Calculations on an O atom (bonded to 1 In, 1 Ga and 1 Zn; 2.68 Å from the defect) at an O vacancy holding two H (charge 0; as two H on metals; the missing O was bonded to 2 In and 1 Zn; nearest metals In at 2.1 Å, In at 2.5 Å, Zn at 2.5 Å, Zn at 2.6 Å and Zn at 3.7 Å) in InGaZnO$_{4}$ (amorphous, low density, 4.75 g/cm³) with r2SCAN (remark: such values missed their lab check; a learned potential made the glass) yield a ¹⁷O quadrupole coupling constant (C_Q) of 5.03 MHz and an asymmetry η$_{Q}$ of the quadrupole coupling tensor of 0.83.